Within r²SCAN, the (001) surface of K2BeF4 in Pnma (ending in K over 2 F) is found to have a vertical relaxation of surface potassium (negative towards the centre of the slab) of -0.11 angstrom.
Within r²SCAN, the (001) surface of SrLuCuSe3 in Cmcm (ending in half a plane of SrCuSe over Se) is found to have a vertical relaxation of surface copper (negative towards the centre of the slab) of -0.33 angstrom, a vertical relaxation of surface strontium (negative towards the centre of the slab) of -0.65 angstrom and a vertical relaxation of surface selenium (negative towards the centre of the slab) of 0.16 angstrom.
A (011) slab of orthorhombic TiW in Pmmn (outermost layer a half-occupied layer of Ti, subsurface TiW) was studied in r²SCAN, where its vertical relaxation of surface titanium (negative towards the centre of the slab) equals -0.20 angstrom.
A (103) slab of orthorhombic LuGa$_{2}$ in Imma (outermost layer Lu, subsurface 2 Ga) was studied in r²SCAN, where its vertical relaxation of surface lutetium (negative towards the centre of the slab) equals -0.32 angstrom.
A (010) slab of orthorhombic CoPd$_{2}$Se$_{2}$ in Ibam (outermost layer Se, subsurface Pd) was studied in r²SCAN, where its vertical relaxation of surface selenium (negative towards the centre of the slab) equals 0.05 angstrom.
Within r²SCAN, the (110) surface of MnRuO4 in I41md (ending in 2 O over MnRu) is found to have a vertical relaxation of surface oxygen (negative towards the centre of the slab) of 0.13 angstrom.
A (110) slab of monoclinic Sr$_{3}$Ga$_{2}$P$_{4}$ in C2/c (outermost layer Sr, subsurface P) was studied in r²SCAN, where its vertical relaxation of surface strontium (negative towards the centre of the slab) equals -0.20 angstrom.
Within r²SCAN, a (0001) slab of trigonal Sc$_{6}$O in P$\bar{3}$1m (outermost layer 3 Sc, subsurface O) is found to have a vertical relaxation of surface scandium (negative towards the centre of the slab) of -0.01 angstrom.